formula; space group; functional; result; experimental value
rutile titania; P42/mnm; r²SCAN; bulk modulus K 235 GPa; bulk modulus = 215 GPa (rutile)
Sr2BiTaO6; Pmm2; r²SCAN+rVV10; volume per atom 16.5 Å³ per atom; -